First-principles data

crystal & space group & theory & remark & result \\
\hline
tetragonal Mn$_2$Co$_3$Ni$_3$ & P4mm, no. 99 & PBEsol & doubtful & elastic constant C13 156.0 GPa; elastic constant C33 313.0 GPa; elastic constant C44 173.9 GPa; largest spin moment on one atom 2.838 μB; Poisson's ratio (Hill average) 0.246 \\
hexagonal MoRu$_4$Co & P$\bar{6}$m2, no. 187 & PBEsol & - & elastic constant C13 178.7 GPa; elastic constant C33 575.8 GPa; elastic constant C44 155.8 GPa; largest spin moment on one atom 1.185 μB; Poisson's ratio (Hill average) 0.280; longitudinal speed of sound in a polycrystal 6.656 km/s \\
tetragonal Zr$_2$Sn & I4/mmm, no. 139 & PBEsol & - & elastic constant C13 82.92 GPa; elastic constant C33 141.2 GPa; elastic constant C44 73.54 GPa; Poisson's ratio (Hill average) 0.315 \\
rhombohedral V$_2$CS & R$\bar{3}$m, no. 166 & PBEsol & - & elastic constant C13 157.2 GPa; elastic constant C33 387.1 GPa; elastic constant C44 119.3 GPa; Poisson's ratio (Hill average) 0.259; longitudinal speed of sound in a polycrystal 8.343 km/s; transverse speed of sound in a polycrystal 4.760 km/s \\